DFT results

2H-AlN, Ti substitutional on Al adjacent to a Sc substitutional on Al, charge 0, spin 1/2, about Cs symmetry, nucleus: Al with 4 N at 1.88 to 1.91 Å, 3.02 Å from the atom with the most spin | r²SCAN on HSE06 geometries (remark: the sign means little, as η is near 1) | quadrupole coupling constant CQ(²⁷Al) -2.08 MHz
sapphire (Al2O3), Hf substitutional on Al adjacent to a Hf substitutional on Al, charge -1, spin 1/2, about Ci symmetry, nucleus: Al with 6 O at 1.84 to 2.00 Å, 2.91 Å from the atom with the most spin, mean of 2 alike | DD-PBE0 on HSE06 geometries | quadrupole coupling constant CQ(²⁷Al) 2.76 MHz | atomic spin population (Voronoi partitioning) 0.003 electrons